InGaZnO₄ in a low-density amorphous state at 4.75 g/cm³, O atom (bonded to 1 In and 2 Zn; 3.32 Å from the defect) at interstitial H (charge -1; as H on metal; nearest metals In at 1.7 Å, Zn at 3.2 Å, Ga at 3.4 Å, Ga at 3.7 Å and Zn at 3.8 Å) by r²SCAN (remark: such values missed their lab check; a learned potential made the glass; usually not the lowest form at this charge) -> C_Q(¹⁷O) 4.31 MHz, quadrupolar asymmetry parameter ηQ 0.38